First-principles data

Within HISS, a regular Ga-O bond near the interface of SiO2 on the polar faces of GaN (0.0 Å into the GaN from interface 1, the Ga face, (0001), of GaN against SiO2, total charge 0, reaction: Ga-O + H2O → Ga-OH + H-O) (remark: one path at one site in one model; the end is hardly a minimum; not checked against measurements) is found to have an energy of the final state relative to the neutral site alone and H2O in the gas of -1.27 eV.
an O-vacancy defect near the HfO2(100) (orthorhombic)/SiO2 (amorphous) interface (5.0 Å into the amorphous SiO2 from interface 1, total charge 0, reaction: Si-Si + H2O → Si-OH + H-Si) was studied in HISS (remark: one path at one site in one model; may include a change elsewhere in the stack; the products have a lower arrangement; not checked against measurements), where its energy of the final state relative to the neutral site alone and H2O in the gas equals -1.35 eV.
an unbroken C-O bond near the SiO2-on-4H-SiC(1-100) interface (0.4 Å into the amorphous SiO2 from interface 1, total charge 0, reaction: C-O + H2O → C-OH + H-O) was studied in RPBE (remark: one path at one site in one model; may include a change elsewhere in the stack; the products have a lower arrangement; not checked against measurements), where its energy of the final state relative to the neutral site alone and H2O in the gas equals 1.64 eV.